Simulation summary

ωB97M-V//ωB97X-D3(BJ) gives gaseous LaI2(OH) (name: hydroxodiiodolanthanum) (remark: not checked against measurements) an IP_vert of 9.26 eV, an adiabatic ionization energy (rearranged cation) of 8.30 eV and an EA_ad of 1.20 eV.

transition-state theory on r2SCAN+rVV10 gives dicarbonyl(cyclopentadienyl)(ethyl)ruthenium adsorbed on Si(100)-(2×1), with one H on each dimer atom (1.18 nm² cell) (remark: not checked against measurements) a log10(k$_{des}$/s⁻¹) for molecular desorption at 150 °C of 12.6.

ωB97M-V//ωB97X-D3(BJ) gives the loss of PH$_{3}$ from GeCl$_{2}$(PH$_{3}$) to give GeCl$_{2}$ in the gas phase (remark: not checked against measurements) a ΔE$_{diss}$(0 K) of 0.34 eV.

RPBE//rev-vdW-DF2 gives breakdown of CCHC(CC)CHCHCC* into CCHCCHCHCC* and C2* on an Ru(0001) surface carrying a preadsorbed O layer of 7.9 atoms per nm² (1.02 nm² cell) (remark: not checked against measurements; the layer rearranges into a higher form than its reference, and a lower one may exist) a reaction energy relative to isolated adsorbed species, without coadsorbate interactions of 0.83 eV.

r²SCAN gives a hydroxyl's O at interstitial H (charge +1) in In$_{2}$O$_{3}$ with an amorphous structure (remark: such values missed their lab check; a learned potential made the glass; some sites aren't minima in HSE06; some sites include a lasting rearrangement of the glass) an average absolute ¹⁷O quadrupole coupling constant C_Q for 16 sites of 5.31 MHz, a smallest absolute ¹⁷O NQCC (C_Q) of 16 oxygen sites of 2.82 MHz, an upper end of the range of ¹⁷O C_Q magnitudes across 16 sites of 6.54 MHz, a 1σ spread in the magnitude of C_Q(¹⁷O) across 16 sites of 0.96 MHz, a size of the quadrupole coupling C_Q of ¹⁷O (mean over the 4 sites where it's bonded to 2 In) of 5.38 MHz and a size of the quadrupole coupling C_Q of ¹⁷O (mean over the 11 sites where it's bonded to 3 In) of 5.33 MHz.

optB88-vdW//rev-vdW-DF2 predicts that the surface reaction Al(C$_{2}$H$_{5}$)$_{3}$* + TiCl$_{4}$* → Al(C$_{2}$H$_{5}$)$_{3}$Cl* + TiCl$_{3}$* on the Al-terminated γ-TiAl(110) surface (remark: this method puts whole depositions too far uphill) has a reaction energy relative to isolated adsorbed species, without coadsorbate interactions of 0.35 eV.

r2SCAN + T-matrix and Boltzmann transport gives Hf at the C position (Hf$_{\mathrm{C}}$) in 4H-SiC (#186) (4H polytype, hexagonal (h) C site, charge +2, Hf relaxed off the site, like an interstitial beside a vacancy, no free-carrier scattering, 1e20 defects/cm³) (remark: this method missed its lab check on dopants that give free carriers; the defect's scattering is probably a little low) a lattice thermal conductivity perpendicular to the c axis at 300 K of 96.2 W/mK and a κ$_{ph}$(300 K) along c of 89.9 W/mK.

r²SCAN gives the Σ59 (553)[1-10] symmetric tilt grain boundary in CsCl-type RuAl (remark: not checked against measurements) a work of separation, W$_{sep}$ of 4.17 J/m².

harmonic transition-state theory on r2SCAN+rVV10//rev-vdW-DF2 gives CH$_{3}$CCHCCH$_{3}$(ads) → CH$_{3}$CCHCCH$_{2}$(ads) + H(ads) on IrAl(110) with mixed Al/Ir termination (remark: the same calculation in rev-vdW-DF2 missed its lab check on barriers) a lg(k$_{fwd}$/s⁻¹) at 200 °C of 1.6, a lg(k$_{fwd}$/s⁻¹) at 300 °C of 3.5, a lg(k$_{fwd}$/s⁻¹) at 400 °C of 4.8 and a log10(k$_{rev}$/s⁻¹) at 300 °C, per site at unit coverages of 4.8.

ωB97M-V/SMD//B3LYP-D4 with no outer waters predicts that the solution-phase equilibrium C$_{3}$H$_{3}$N$_{2}$⁻ + [Ru(H$_{2}$O)$_{6}$]²⁺ ⇌ [Ru(C$_{3}$H$_{4}$N$_{2}$)(OH)(H$_{2}$O)$_{4}$]⁺ + H$_{2}$O (solvent: water) (ligand, in any protonation state: imidazole) (remark: this method missed its lab check; the method's mean absolute error on like measurements is 8.1 log units) has a log10 of the stability constant at 25 °C of 16.9 and a standard-state reaction Gibbs free energy (25 °C) of -96.2 kJ mol⁻¹.

r2SCAN+rVV10 predicts that a perovskite BaTiO$_{3}$ supercell of 8 formula units with 1 Ba vacancy and 1 O vacancy (lowest arrangement found, stress-free, space group Cm) (remark: not checked against measurements) has an average Ba bond length of 2.807 Å, a shortest bond distance involving barium of 2.700 Å, an effective CN of Ba atoms of 11.2, a maximum Ba displacement from the ideal position of 0.14 Å, an average Ti bond length of 1.928 Å and a shortest bond distance involving titanium of 1.801 Å.

RPBE ΔSCF on r2SCAN+rVV10 geometries predicts that an F atom (bonded to W, and to Al of the surface; F-W 2.07 Å, F-surface Al 1.86 Å; one of 2 alike) of intact adsorbed WF6 on pristine NiAl (110) facet (coverage 1.08 per nm²) (remark: not checked against measurements; partly dissociated, with a bond stretched by over 18%; may be in another magnetic state; at best metastable, as a reacted form is lower) has a F 1s BE shift (after adding the work function of the surface without adsorbates, reference: F attached to W in WF$_{6}$ vapor) of -3.40 eV.

r²SCAN gives a Ga atom (neighbours O at 1.82, 1.83 and 1.85 Å; H at 1.67 Å; nearest metal Zn at 2.97 Å; 1.67 Å from the defect) at an O vacancy holding one H (charge -1; as H on metal; the missing O was bonded to 1 Ga and 2 Zn; nearest metals Ga at 1.8 Å, Zn at 2.0 Å, Zn at 2.6 Å, Zn at 3.2 Å and Zn at 3.7 Å) in amorphous InGaZnO_x (In/Ga/Zn molar ratio 1/1/2) (remark: such values missed their lab check; a learned potential made the glass; it may ionize in a larger cell; metals trap two of the electrons, and in HSE06 such forms are almost never as stable as charge +1; includes a lasting rearrangement of the glass; the sign means little, as η is near 1) a C_Q(⁷¹Ga) of -11.6 MHz and a quadrupole asymmetry parameter η of 0.89.

rev-vdW-DF2//r2SCAN+rVV10 gives the reaction O-H* + Hf(MeCp)2Me2 → O-Hf(MeCp)Me2* + MeCpH (Hf(MeCp)2Me2 = dimethylbis(methylcyclopentadienyl)hafnium) at a full inhibitor layer of bis(dimethylamino)dimethylsilane (bound by SiMe2(NMe2)2 + H* → SiC4H12N* + C2H7N; 1.7 per nm²) on amorphous HfO$_{2}$ film surface with an areal OH density of 6.7/nm² (1.19 nm² cell) (remark: not checked against measurements; a surface atom is drawn up, over an unknown barrier; one patch of a glass that a learned potential made) a reaction energy before product desorption, relative to the separated reactants of 2.06 eV and a reaction energy from the separated reactants to the separated products of 1.24 eV.

r2SCAN+rVV10 gives one Cl2 molecule in reduced-density amorphous SiO$_{2}$ (at one cell's lowest site, centred 3.65 Å from the nearest atom of the undisturbed glass, closest contact Cl to O 2.79 Å, at rest) (remark: the glass is a bond-switching model) a guest harm. vib. freq. (highest, glass fixed) of 530 cm⁻¹, a 2nd highest harmonic frequency of the guest (host atoms fixed) of 100 cm⁻¹, a 3rd highest guest harmonic frequency in the frozen-host approximation of 70 cm⁻¹, a harmonic vibrational frequency of the guest's 4th highest mode with the glass atoms frozen of 60 cm⁻¹ and a harmonic vibrational frequency of the guest's 5th highest mode with the glass atoms frozen of 20 cm⁻¹.

GGA-PBEsol predicts that Al at the Cu(111)/TaN(0001) coincidence interface with Ta-terminated WC-type TaN (one solute atom per 0.66 nm², matched at 4:3 surface cells, rotated by 30°, TaN strained by -0.6% and -0.6%) (remark: the same calculation in r2SCAN missed its lab check; an idealized interface, with no sites tried inside the TaN; the conductor would break within itself first) has a free-surface minus interface segregation energy per solute atom (Rice-Wang, negative = embrittling), with the solute on the Cu fracture surface of -0.08 eV.

RPBE//rev-vdW-DF2 predicts that the reaction Al(CH3)(Cp)* → Al(Cp)* + CH3* on Al/Co-terminated CoAl(110) has a barrier height from the adsorbed reactant to the transition state of 1.37 eV.

B2GP-PLYP-D3(BJ)//ωB97X-D3(BJ) gives electron-impact ion-pair formation from gas-phase InH$_{3}$(OH$_{2}$) giving InH$_{2}$(OH$_{2}$)⁺ and H⁻ (remark: not checked against measurements) a thermochemical onset at 0 K of 8.25 eV.

one-shot HSE06 on r2SCAN+rVV10 orbitals and geometries gives an M-phase (P21/c) Hf$_{0.5}$Zr$_{0.5}$O$_{2}$ (100) film with 6 layers of metal ions and vacuum on both sides (Hf and Zr in alternate planes, with 2 × (O replaced by NH) on each face per 27 Å² cell) (remark: not checked against measurements) a surface energy σ (mean of both faces, relative to the crystal and free NH3 and H2O at 0 K) of 2.6 J/m², an energy with respect to the bulk monoclinic (P21/c) phase and isolated NH$_{3}$ and H$_{2}$O molecules at 0 K of 756.2 meV per cation and a total-energy change per substitution of NH for O on the bare film, with uptake of NH$_{3}$ and release of H$_{2}$O (negative when energetically favoured) of 0.798 eV.

transition-state theory on optB88-vdW//r2SCAN+rVV10 gives the reaction O-[C3H9Si]* + MoO2Cl2 → O-MoOCl2(O[C3H9Si])* at a full inhibitor layer of (dimethylamino)trimethylsilane (bound by SiMe3(NMe2) + H* → SiC3H9* + C2H7N; 3.9 per nm²) on amorphous Ta2O5 with 4.7 OH per nm² (1.27 nm² cell, gas at 10 Pa) (remark: not checked against measurements; one patch of a glass that a learned potential made; the product can fall back, so it assumes a further step that takes 1 s; the slab has a lower form; with estimated vibrations) a log10(r$_{net}$ / s⁻¹) per site at 250 °C, competing reactions neglected of -20.3, a log10(r$_{net}$ / s⁻¹) per site at 400 °C, competing reactions neglected of -17.6 and a log10(r$_{net}$ / s⁻¹) per site at 550 °C, competing reactions neglected of -17.1.

harmonic transition-state theory on rev-vdW-DF2 predicts that *Mo(CH$_{2}$CHCHCH$_{2}$) → *Mo(CH$_{2}$CHCHCH) + *H over Mo(110) (remark: this method missed its lab check on barriers) has a lg(k$_{fwd}$/s⁻¹) at 200 °C of 6.9, a lg(k$_{fwd}$/s⁻¹) at 300 °C of 8.0, a lg(k$_{fwd}$/s⁻¹) at 400 °C of 8.9 and a log10(k$_{rev}$/s⁻¹) at 300 °C, per site at unit coverages of 3.8.

r2SCAN+rVV10 predicts that Br$_{2}$ adsorbed on the bare (0001) facet of Co (coverage 1.19 per nm², reacted: split into 2 × Br (on Co), 1 Br-Br bond opened) has a total Bader charge of the atoms originally in the adsorbate of -0.92 e, a ΔΦ$_{ads}$ of -0.21 eV and a magnitude of the net Hirshfeld spin moment on the adsorbate of 0.17 μ_B.

r²SCAN predicts that a V_O filled by one H in amorphous Ga-Zn-O, Ga:Zn = 1:2 (charge 0, with H bonded to Zn at 1.62 Å, Zn at 1.69 Å, and 2.67 Å from the nearest O) (remark: a learned potential made the glass) has a H Bader charge of -0.39 e.

r²SCAN predicts that ZrO$_{2}$:(Y,W) in the polar Pca2₁ phase, on 12.5% and 6.25% of cation sites respectively (stress-free, one quasi-random Zr26Y4W2O64 cell, single domain, axis 1 the long one and 3 along the polarization as counted from fluorite) (remark: not checked against measurements) has a stiffness matrix element C11 of 287 GPa, a stiffness matrix element C22 of 344 GPa, a stiffness matrix element C33 of 349 GPa, a stiffness matrix element C23 of 114 GPa, a stiffness matrix element C13 of 83 GPa and a stiffness matrix element C12 of 107 GPa.

PBE0-D3(BJ) predicts that gaseous AsH2(SiH3) has a dipole moment μ of 0.30 D, an E(HOMO) of -7.60 eV, a calculated frontier orbital energy gap of 7.17 eV, an E$_{ZPVE}$ of 105.2 kJ mol⁻¹, an entropy at 298 K and standard pressure of 294 J/(mol K) and a strongest IR band position (harmonic) of 884 cm⁻¹.

LAK on r2SCAN geometries gives an H atom (of a hydroxyl; nearest O at 0.979 and 1.97 Å; its O has Ga at 1.93 Å (which has 5 O), In at 2.08 Å (6 O)) at interstitial H (charge -1; as a hydroxyl; nearest metals Ga at 2.4 Å, In at 2.7 Å, In at 2.9 Å, Zn at 2.9 Å and In at 3.1 Å) in amorphous In-Ga-Zn oxide (In:Ga:Zn = 2:1:1) (remark: such values missed their lab check, which had only other elements; a learned potential made the glass; the structure isn't a minimum in HSE06; it may ionize in a larger cell; metals trap two of the electrons, and in HSE06 such forms are almost never as stable as charge +1; includes a lasting rearrangement of the glass) a ²H QCC (C_Q) of 0.250 MHz and a quadrupole asymmetry parameter η of 0.11.

r2SCAN-D4//ωB97X-D3(BJ) predicts that the dipolar dissociation (DD) channel e⁻ + AsH$_{2}$(OH) → [OH]⁻ + [AsH$_{2}$]⁺ + e⁻ (gas phase) (remark: not checked against measurements) has a thermochemical onset at 0 K of 11.18 eV.

GGA-PBEsol gives V_NiV_Si in Ni$_{3}$Si (#221) (remark: not checked against measurements; uses lower magnetic states in which it wasn't relaxed) an E$_{b}$ (Si vacancy and Ni vacancy, energy released on pairing) of 0.02 eV.

r²SCAN predicts that an O atom (bonded to 1 In and 3 Zn; 2.99 Å from the defect) at an O vacancy holding one H (charge -1; as H on metal; the missing O was bonded to 2 In and 1 Ga; nearest metals Ga at 1.8 Å, In at 1.8 Å, In at 2.0 Å, Ga at 3.2 Å and Ga at 3.2 Å) in amorphous InGaZnO_x (In/Ga/Zn molar ratio 1/3/2) (remark: not checked against measurements; a learned potential made the glass; it may ionize in a larger cell; metals trap two of the electrons, and in HSE06 such forms are almost never as stable as charge +1; without the cell's charged background, about 0.2 eV higher per unit of positive charge; with the core hole its sign may differ) has an initial-state ΔBE(O 1s) vs. the O mean in the defect-free film of -0.29 eV and a change in the atom's initial-state O 1s binding energy on introducing the defect of -0.06 eV.

r²SCAN gives an O atom (bonded to 2 In and 2 Zn; 3.49 Å from the defect) at an O vacancy (charge 0; the missing O was bonded to 1 In, 2 Ga and 1 Zn; nearest metals In at 1.7 Å, Ga at 2.0 Å, Zn at 2.1 Å, Ga at 2.2 Å and In at 3.7 Å) in amorphous InGaZnO_x (In/Ga/Zn molar ratio 3/1/2) (remark: not checked against measurements; a learned potential made the glass; it may ionize in a larger cell; with the core hole its sign may differ) an initial-state ΔBE(O 1s) vs. the O mean in the defect-free film of 0.25 eV and a change in the atom's initial-state O 1s binding energy on introducing the defect of 0.12 eV.

HSE06 on r2SCAN geometries gives an O atom (bonded to 1 In and 3 Zn; 3.14 Å from the defect) at interstitial H (charge +1; as a hydroxyl; nearest metals Zn at 2.1 Å, Zn at 2.4 Å, In at 2.6 Å, In at 2.7 Å and Zn at 2.7 Å) in amorphous indium-zinc oxide (1:3 In:Zn) (remark: such values missed their lab check; a learned potential made the glass; includes a lasting rearrangement of the glass) a NQCC C_Q for ¹⁷O of -1.09 MHz.

RPBE gives Zr at the Ti position (Zr$_{\mathrm{Ti}}$) in C54-TiSi$_{2}$ (remark: not checked against measurements) a trace of the relaxation volume tensor of 8.0 Å³, a slope of the defect formation energy versus biaxial strain in the (001) plane (tensile positive) of -107 meV/% and a strain derivative of the defect formation energy under uniaxial tension along [100] of -53 meV/%.